ordered In0.6Al0.4Sb0.6As0.4 in Cm, #8, -1% (001) biaxial strain by HSE → computed energy band gap 0.84 eV
ordered Cd0.4Hg0.6S0.4Se0.6 in Cm, #8, -3.6% biaxial (100) strain at constant perpendicular cell length by r²SCAN → computed energy band gap 0.17 eV
Sc2S2Se in R3m by GW (G₀W₀@r2SCAN) → computed energy band gap 2.49 eV
Mn2GeSe4 in I-42m, #121, -2.4% [001] uniaxial strain, lateral dimensions fixed by GGA-PBEsol → computed energy band gap 0.67 eV
ordered NaTa0.25Nb0.75N2 in P-4, #81 by HSE → computed energy band gap 3.43 eV
Ti2Co3NiAl10 in Amm2, #38 by HSE → computed energy band gap 0.00 eV
SnSi4C3Ge2 in Imm2, #44, +1% (100) biaxial strain by r²SCAN → computed energy band gap 0.00 eV
Ca2H3Br in P-3m1, #164, +1.6% [0001] uniaxial strain by DSH → computed energy band gap 3.19 eV
C4O2Se4 in P21/c, #14, 3 GPa by DD-RSH-CAM+SOC → computed energy band gap 3.88 eV
CoSb2-type iridium pernitride, +1% [010] uniaxial strain by BLYP → computed energy band gap 0.41 eV
ordered Hg0.25Zn0.75Se in P-4m2, #115 by HSE → computed energy band gap 1.47 eV
SbNO in I212121, #24, -4.5% [001] uniaxial strain by MS2 → computed energy band gap 1.67 eV
Cd2SnPbP3As in P1, #1 by GGA-PBEsol → computed energy band gap 0.00 eV
Sr2Ba2Mg2P2BiSb in Cm, #8 by HSE12 → computed energy band gap 1.24 eV
KNaPuCl6 in Cm, #8, +3% biaxial (001) strain at constant perpendicular cell length by HSE → computed energy band gap 3.23 eV
thallium hexachlorostannate in Fm-3m, #225 by HSE → computed energy band gap 3.61 eV